Calculations on TaNb₂P₃ (Cm) with PET-OMat-S+D3(BJ) (machine-learned potential) yield a bulk modulus of 204 GPa.